Simulation summary

Within GGA-PBEsol, diffusion of the pair of substitutional Ge and a vacancy on Si sites along the Σ13 (510)[001] symmetric tilt grain boundary in diamond-cubic Si (charge 0) (remark: not checked against measurements) is found to have a segregation energy from the same defect in bulk Si (negative if bound) of -1.33 eV.